r²SCAN predicts that an O atom (of a hydroxyl; neighbours In at 2.05 Å (which has 5 O), In at 2.15 Å (6 O); H at 0.999 Å; 1.0 Å from the defect) at an O vacancy holding two H (charge +2; as one H on metal and a hydroxyl; the missing O was bonded to 3 In and 1 Zn; nearest metals Zn at 1.7 Å, In at 2.2 Å, In at 2.3 Å, In at 2.5 Å and Zn at 3.0 Å) in amorphous InGaZnO4 (remark: such values missed their lab check; a learned potential made the glass) has a ¹⁷O QCC (C_Q) of 5.69 MHz and a ηQ of 0.39.
HSE06-D3(BJ)//r2SCAN+rVV10 predicts that the etch step (*O)2ZrF2 + HCl(g) → (*O)ZrClF2···*OH (HCl adding across the Zr-O back bond; once the site has reacted with 1 HF; Zr in place of the reacting Si atom; the site also has a dative bond to *OH) on α-cristobalite SiO2(101) surface with 4.9 single silanols/nm² (lateral cell size: 1.63 nm²) has a computed HOMO–LUMO gap of the thin slab before the step, including surface states of 7.48 eV, a highest occupied level of the slab relative to the vacuum level before reaction of -9.23 eV, a slab LUMO energy vs. vacuum before the reaction step of -1.74 eV, a computed E_gap (thin slab, incl. surface states, TS) of 7.02 eV and a computed HOMO–LUMO gap of the thin slab with the reaction products adsorbed, including surface states of 6.54 eV.